Simulation summary

With r²SCAN, we obtain for tetragonal As2AuBaPt (P4/nmm, no. 129) an average net Bader charge per Ba atom of 1.34 e, an average net Bader charge per Pt atom of -0.68 e, an average net Bader charge per Au atom of -0.35 e and an average net Bader charge per As atom of -0.15 e.
With r2SCAN+rVV10, we obtain for Sn4As3Se (Cmmm) an average net Bader charge per Sn atom of 0.78 e, an average net Bader charge per As atom of -0.76 e and an average net Bader charge per Se atom of -0.85 e.
With r²SCAN, we obtain for tetragonal GeIn3Pd12 (P4/mmm, no. 123) an average net Bader charge per Pd atom of -0.25 e, an average net Bader charge per In atom of 0.85 e and an average net Bader charge per Ge atom of 0.50 e.
Calculations on orthorhombic IrScTi (Pnma, no. 62) with r²SCAN yield an average net Bader charge per Sc atom of 1.56 e, an average net Bader charge per Ti atom of 1.29 e and an average net Bader charge per Ir atom of -2.86 e.
With r²SCAN, we obtain for rhombohedral Mn3RuS6 (R-3, no. 148) an average net Bader charge per Mn atom of 1.32 e, an average net Bader charge per Ru atom of 0.73 e and an average net Bader charge per S atom of -0.78 e.
Calculations on rhombohedral AuS2Sc (R3m, no. 160) with r²SCAN yield an average net Bader charge per Au atom of 0.23 e, an average net Bader charge per Sc atom of 1.84 e and an average net Bader charge per S atom of -1.04 e.
With r²SCAN, we obtain for hexagonal DyZn5 (P6/mmm, no. 191) an average net Bader charge per Dy atom of 1.53 e and an average net Bader charge per Zn atom of -0.31 e.
With r2SCAN+rVV10, we obtain for monoclinic NpRb2S6Y2 (C2/m, no. 12) an average net Bader charge per Rb atom of 0.83 e, an average net Bader charge per Y atom of 2.03 e, an average net Bader charge per Np atom of 2.05 e and an average net Bader charge per S atom of -1.29 e.
Calculations on tetragonal BrCeO (P4/nmm, no. 129) with r2SCAN+rVV10 yield an average net Bader charge per Ce atom of 2.07 e, an average net Bader charge per O atom of -1.33 e and an average net Bader charge per Br atom of -0.74 e.
With r2SCAN+U, we obtain for triclinic O8PuSe2Sr (P-1, no. 2) an average net Bader charge per Sr atom of 1.69 e, an average net Bader charge per Pu atom of 2.80 e, an average net Bader charge per Se atom of 2.08 e and an average net Bader charge per O atom of -1.08 e.
Calculations on orthorhombic Pt7Sc4Si2 (Pbam, no. 55) with r²SCAN yield an average net Bader charge per Sc atom of 1.69 e, an average net Bader charge per Pt atom of -1.27 e and an average net Bader charge per Si atom of 1.08 e.
With r²SCAN, we obtain for fingerite (Cu11O26V6) an average net Bader charge per Cu atom of 1.26 e, an average net Bader charge per V atom of 2.25 e and an average net Bader charge per O atom of -1.05 e.
With r2SCAN+rVV10, we obtain for C13H21BrMgO (P-1) an average net Bader charge per Mg atom of 1.68 e, an average net Bader charge per H atom of 0.02 e, an average net Bader charge per C atom of -0.01 e, an average net Bader charge per O atom of -1.20 e and an average net Bader charge per Br atom of -0.84 e.
With r2SCAN+rVV10, we obtain for monoclinic AgAs2AuRb4 (C2/m, no. 12) an average net Bader charge per Rb atom of 0.73 e, an average net Bader charge per Ag atom of -0.19 e, an average net Bader charge per Au atom of -0.60 e and an average net Bader charge per As atom of -1.07 e.
With r²SCAN, we obtain for hexagonal As2Ba2CuNi (P-6m2, no. 187) an average net Bader charge per Ba atom of 1.28 e, an average net Bader charge per Ni atom of -0.23 e, an average net Bader charge per Cu atom of -0.07 e and an average net Bader charge per As atom of -1.13 e.
Calculations on cubic Cl6Fr2NaV (Fm-3m, no. 225) with r2SCAN+U+rVV10 yield an average net Bader charge per Fr atom of 0.88 e, an average net Bader charge per Na atom of 0.89 e, an average net Bader charge per V atom of 1.81 e and an average net Bader charge per Cl atom of -0.74 e.
Calculations on trigonal AgCrIrO6 (P-31c, no. 163) with r²SCAN yield an average net Bader charge per Ag atom of 1.09 e, an average net Bader charge per Cr atom of 2.07 e, an average net Bader charge per Ir atom of 2.21 e and an average net Bader charge per O atom of -0.90 e.
With r²SCAN, we obtain for monoclinic Ba2Bi2O13Si4 (C2/c, no. 15) an average net Bader charge per Ba atom of 1.67 e, an average net Bader charge per Bi atom of 2.03 e, an average net Bader charge per Si atom of 3.31 e and an average net Bader charge per O atom of -1.59 e.
Calculations on cubic Cs2EuF6K (Fm-3m, no. 225) with r²SCAN yield an average net Bader charge per Cs atom of 0.92 e, an average net Bader charge per K atom of 0.89 e, an average net Bader charge per Eu atom of 2.24 e and an average net Bader charge per F atom of -0.83 e.
With r²SCAN, we obtain for orthorhombic BaNiZn3 (Cmcm, no. 63) an average net Bader charge per Ba atom of 1.08 e, an average net Bader charge per Ni atom of -0.43 e and an average net Bader charge per Zn atom of -0.22 e.
With r²SCAN, we obtain for tetragonal Ga3MnRu4 (I4/mmm, no. 139) an average net Bader charge per Mn atom of 0.77 e, an average net Bader charge per Ru atom of -0.57 e and an average net Bader charge per Ga atom of 0.50 e.
With r2SCAN+rVV10, we obtain for monoclinic C14H11CsO4 (C2/c, no. 15) an average net Bader charge per Cs atom of 0.92 e, an average net Bader charge per H atom of 0.12 e, an average net Bader charge per C atom of 0.21 e and an average net Bader charge per O atom of -1.27 e.
With r²SCAN, we obtain for orthorhombic GeNi5 (Cmme, no. 67) an average net Bader charge per Ni atom of -0.03 e and an average net Bader charge per Ge atom of 0.17 e.
Calculations on trigonal Ba3Ir2O9Sc (P-3m1, no. 164) with r²SCAN yield an average net Bader charge per Ba atom of 1.59 e, an average net Bader charge per Sc atom of 2.07 e, an average net Bader charge per Ir atom of 1.90 e and an average net Bader charge per O atom of -1.18 e.